First-principles data

| Formula | Space group | Case | Method | Remark | Result |
|---|---|---|---|---|---|
| WNiP | P-62m, hexagonal | [0001] axis strained uniaxially by -3.6% | r2SCAN | - | density of states within about 0.2 eV of the Fermi level 0.672 states/eV per atom; energy relative to the unstrained cell 9.691 meV/atom; uniaxial stress, positive in tension -6.079 GPa |
| AuCuFe2O4 | P-6m2, hexagonal | (0001)-plane biaxial strain: -2.4% | PBEsol+SOC | - | net magnetic moment 0.9 μB per atom |
| CuC2N3 | Pnma | +2% biaxial strain in the (001) plane | SevenNet-0 (machine-learned potential) | doubtful: it relaxed to a cell whose proportions differ from the given one's by over 8% | volume 18 Å³ per atom |
| UIn | P4/mmm, tetragonal | - | r2SCAN | - | formation energy 0.0 eV per atom |
| YAlGeO5 | Pbam, orthorhombic | (010)-plane biaxial strain: +3% | PET-OMat-S (machine-learned potential) | - | energy relative to the unstrained cell 17.59 meV/atom; mean in-plane stress, positive in tension 8.077 GPa |
| YLuAl2O6 | P-3m1, trigonal | - | PET-MAD-S 1.6 (machine-learned potential) | - | volume 11 Å³ per atom |
| InSbSeTe2 | C2, monoclinic | - | PBEsol | - | calculated band gap 0.0 eV |
| Ti5Mn3 | P4/mmm | - | PET-OMat-S (machine-learned potential) | without LO-TO splitting | highest zone-center phonon frequency 316 cm⁻¹ |